Q: What does DFT-LDA give for SrCaAlTaO$_6$ (space group F$\bar{4}$3m, No. 216)?
A: The conduction-band effective mass is 0.69 mₑ.

Q: What does r²SCAN give for LiScAuGa (space group F$\bar{4}$3m, No. 216)?
A: The conduction-band effective mass is 0.89 mₑ.

Q: What does optPBE-vdW give for GaSc$_2$Al$_2$N$_5$ (space group C2, No. 5)?
A: The conduction-band effective mass is 1.28 mₑ.

Task: estimate the r²SCAN result for Be$_2$SnZn$_2$Te$_5$ (space group Imm2, No. 44).
Answer: conduction-band effective mass 0.55 mₑ

Q: What does BEEF-vdW give for RbAgTiF$_6$ (space group P312, No. 149) (remark: doubtful)?
A: The conduction-band effective mass is 6.08 mₑ.

Q: What does DFT-LDA give for Sr$_4$MgCdP$_2$As$_2$ (space group Pm, No. 6)?
A: The conduction-band effective mass is 0.28 mₑ.

Task: estimate the PBEsol+D3(BJ) result for Zn$_3$InAlSe$_3$S$_3$ (space group P1, No. 1).
Answer: conduction-band effective mass 0.17 mₑ

Q: What does AM05 give for GaAl$_3$BAs$_5$ (space group R3m, No. 160) (remark: doubtful: the gap is so narrow that the bands may be inverted)?
A: The conduction-band effective mass is 0.08 mₑ.

Q: What does GGA-PBEsol give for NaLiBe$_2$Sb$_2$ (space group P$\bar{3}$m1, No. 164)?
A: The conduction-band effective mass is 0.35 mₑ.

Q: What does HISS+SOC give for BaY$_2$O$_4$ (space group Fd$\bar{3}$m, No. 227)?
A: The conduction-band effective mass is 0.48 mₑ.

Q: What does GGA-PBEsol give for Ca$_4$Sn$_2$SeS$_7$ (space group Pm, No. 6)?
A: The conduction-band effective mass is 0.31 mₑ.

Task: estimate the optB88-vdW result for HgGa$_2$PbBr$_4$ (space group C2/m, No. 12).
Answer: conduction-band effective mass 0.33 mₑ

Task: estimate the TASK result for InGa$_2$P$_2$Sb (space group Imm2, No. 44).
Answer: conduction-band effective mass 0.11 mₑ

Task: estimate the MS-PBEl result for ZnGePAs (space group Cc, No. 9).
Answer: conduction-band effective mass 0.07 mₑ

Q: What does optPBE-vdW give for HfSn$_2$GeO$_8$ (space group Cmm2, No. 35)?
A: The conduction-band effective mass is 0.26 mₑ.

Q: What does rVV10 give for Zr3Se3S2Te (space group P1) (remark: doubtful: the gap is so narrow that the bands may be inverted)?
A: The conduction-band effective mass is 0.50 mₑ.

Q: What does GGA-PBEsol give for Pb$_2$MgS$_2$Se (space group I4/mmm, No. 139) (remark: doubtful)?
A: The conduction-band effective mass is 0.24 mₑ.

Task: estimate the r²SCAN+D3(BJ)-ATM result for Cu$_2$Ga$_2$SeS$_3$ (space group C2, No. 5).
Answer: conduction-band effective mass 0.15 mₑ

Q: What does r²SCAN+D3(BJ) give for Ge2BiSbSe6 (space group R3)?
A: The conduction-band effective mass is 0.14 mₑ.

Q: What does vdW-DF-C09 give for Sr$_2$V$_2$O$_7$ (space group C2/m, No. 12) (remark: doubtful)?
A: The conduction-band effective mass is 2.62 mₑ.

Q: What does DFT-LDA give for Ba$_2$AgAs (space group R$\bar{3}$m, No. 166)?
A: The conduction-band effective mass is 0.24 mₑ.

Q: What does DFT-LDA give for LiSrSb (space group P4/nmm, No. 129) (remark: doubtful)?
A: The conduction-band effective mass is 0.51 mₑ.

Task: estimate the GGA-PBEsol result for CoIrSb$_2$Te$_2$ (space group P2$_1$, No. 4).
Answer: conduction-band effective mass 0.87 mₑ

Task: estimate the r²SCAN result for HgBe$_3$S$_2$Se$_2$ (space group Pmm2, No. 25).
Answer: conduction-band effective mass 0.30 mₑ

Q: What does GGA-PBEsol give for Cs$_2$KAu$_3$Br$_6$ (space group C2/m, No. 12)?
A: The conduction-band effective mass is 0.60 mₑ.

Q: What does GGA-PBEsol give for Ba$_4$N$_2$HI (space group R$\bar{3}$m, No. 166)?
A: The conduction-band effective mass is 0.71 mₑ.

Q: What does vdW-DF give for Na$_2$SnGeCl$_6$ (space group R3, No. 146)?
A: The conduction-band effective mass is 0.95 mₑ.

Q: What does GGA-PBEsol give for half-Heusler ZrIrSb?
A: The conduction-band effective mass is 0.40 mₑ.

Q: What does BEEF-vdW give for CsLaSe2O8 (space group P-3m1)?
A: The conduction-band effective mass is 0.93 mₑ.

Q: What does r²SCAN+D4 give for AgLaTe$_2$ (space group R$\bar{3}$m, No. 166)?
A: The conduction-band effective mass is 0.61 mₑ.

Q: What does r²SCAN+D3(BJ) give for Ge$_3$S$_5$Se (space group Cm, No. 8) (remark: doubtful)?
A: The conduction-band effective mass is 0.35 mₑ.

Q: What does MN15-L give for In$_2$AlP$_2$As (space group I$\bar{4}$m2, No. 119)?
A: The conduction-band effective mass is 0.14 mₑ.